Calculations on a Zn atom (neighbours O at 1.86 and 1.97 Å; H at 1.57 Å; nearest metal Ga at 2.99 Å; 1.57 Å from the defect) at an O vacancy holding one H (charge -1; as H on metal; the missing O was bonded to 1 In and 2 Zn; nearest metals In at 1.7 Å, Zn at 1.8 Å, Zn at 1.9 Å, Zn at 2.5 Å and Zn at 3.2 Å) in amorphous InGaZnO4 of low density (5.24 g/cm³) with LAK on r2SCAN geometries (remark: such values missed their lab check; a learned potential made the glass; metals trap two of the electrons, and in HSE06 such forms are almost never as stable as charge +1) yield a ⁶⁷Zn quadrupole coupling constant (C_Q) of 52.3 MHz and a quadrupole asymmetry parameter η of 0.52.